Calculated properties

When an ordered In0.6Ga0.4P0.2As0.8(010) slab (Cm, No. 8) (film thickness 4.2 Å) is calculated with DFT-LDA (remark: doubtful: it includes the strain energy of another functional's geometry), the surface energy is 0.60 J/m2.
When an AgPt(0001) slab (P-3m1, No. 164) (film thickness 9.5 Å) is calculated with EAM (force field), the surface energy is 0.74 J/m2.
We ran r²SCAN on AgLa3Mg2 (C2/m, No. 12) and found that its density of states within about 0.4 eV of the Fermi level is 0.973 states/eV per atom.
We ran r²SCAN on a neutral titanium vacancy (V_Ti) in AlCu2Ti (P2/m, No. 10) (36 atoms per supercell) and found that its mean outward shift of the defect site's first shell of neighbours is -0.090 Å and its largest shift of a host atom is 0.478 Å.
We ran HISS on a NiCo3(0001) slab (P63/mmc, No. 194) (film thickness 7.9 Å) (remark: doubtful: the cells may be in different spin or electronic states, so their differences needn't come from the stated change) and found that its density of states within about 0.2 eV of the Fermi level is 0.233 states/eV per atom, its spin polarisation near the Fermi level is -5.57 % and its largest spin moment on one atom is 2.155 μB.
When ordered ZnS0.25Te0.25Se0.5 (Pm, No. 6) is calculated with SevenNet-l3i5 (machine-learned potential), the bulk modulus is 56 GPa.
We ran rev-vdW-DF2 on a sheet of Hf2ZrS3Se3 (P31m) (3 layers) and found that its hole mass (harmonic mean over directions) is 0.209 m_e.
When a PdYAs(100) slab (Pnma, No. 62) (film thickness 6.9 Å) is calculated with r²SCAN, the work function is 2.45 eV.